Simulation summary

Crystal	Space group	Case	Functional	Remark	Result
gaseous Si2H6⁻	-	doublet, anion of: disilane	ωB97X-D3(BJ)	the ion is at best metastable	highest Hirshfeld spin population on one lone H on the central Si 0.11; Hirshfeld spin population on the silyl ligand 0.50
β-Si₃N₄(0001) with 6.0 surface NH₂ and 6.0 surface NH species per square nanometre	-	reaction Ru(dmbd)(CO)3 → Ru(dmbd)(CO)2* + CO (neutral ligand's displacement; dmbd = 2,3-dimethylbutadiene), A = 1.50 nm² per surface cell	transition-state theory on rev-vdW-DF2//r²SCAN+rVV10	not checked against measurements	log10 of the rate constant of crossing the barrier in s⁻¹ (from the adsorbed state, 100 °C) -8.6; log10 of the rate constant of crossing the barrier in s⁻¹ (from the adsorbed state, 200 °C) -4.1; log10 of the rate constant of crossing the barrier in s⁻¹ (from the adsorbed state, 300 °C) -1.2; log10 of the rate constant of crossing the barrier in s⁻¹ (from the adsorbed state, 400 °C) 0.9
monoclinic HfO₂	#14	Rhᵢ center, total magnetic moment 1 μB for q = +2 and 0 μB for q = +1	HISS	such values missed their lab check	relaxation energy (charge +2, from the geometry of charge +1) 0.97 eV; Huang Rhys factor (charge +2, from the geometry of charge +1) 25; effective phonon energy (charge +2, along the +2/+1 configuration coordinate) 31 meV; relaxation energy (charge +1, from the geometry of charge +2) 1.03 eV; Huang Rhys factor (charge +1, from the geometry of charge +2) 26; effective phonon energy (charge +1, along the +2/+1 configuration coordinate) 33 meV
wurtzite GaN with Be on 4.17% of the cation sites and O on 4.17% of the anion sites	-	stress-free, one quasi-random Ga46Be2N46O2 cell, lowest unconstrained path found for polarization reversal in 48 formula units	r²SCAN+rVV10	not checked against measurements	switching barrier 116.0 meV per formula unit
polar orthorhombic (space group No. 29) ZrO₂ co-substituted with Y (12.5% of cation sites) and Ge (6.25% of cation sites) plus compensating O-site vacancies (3.12% of O sites)	-	zero external stress, one Zr₂₆Y₄Ge₂O₆₂ SQS supercell, one domain, index 1 for the long axis and 3 for the polar axis, pointing along P relative to fluorite	r²SCAN+rVV10	not checked against measurements; the polar phase is strongly distorted; functionals disagree widely	piezoelectric constant e33 -0.65 C/m²
CCHCHCHC(C)CHC adsorbed on Ru(0001)	-	-	rev-vdW-DF2	this method missed its lab check	formation energy (against CH4(g) and H2(g)) 7.35 eV
an isolated pair of neutral Rh and Hg atoms	-	lowest electronic state found, spin-unrestricted	scalar-relativistic Hartree-Fock	unlike r2SCAN's	net number of unpaired spins (0.45 Å apart) 3; net number of unpaired spins (1.2 Å apart) 5; net number of unpaired spins (2 Å apart) 3; net number of unpaired spins (2.2 Å apart) 3; net number of unpaired spins (2.4 Å apart) 3
host O atom near the interface of a-Al₂O₃ on a-In₃GaZn₂O₈	-	2.3 Å into the amorphous In3GaZn2O8 from interface 1, total charge +1, reaction: O-H → H on another O, sought towards the channel's middle	HISS + transition-state theory with a kT/h prefactor	one path at one site in one model; an end point may not be fully relaxed; the reactants have a lower arrangement; not checked against measurements	log10 of the zero-point-corrected forward rate per second (at 125 °C) 10.9; log10 of the zero-point-corrected forward rate per second (at 400 °C) 11.9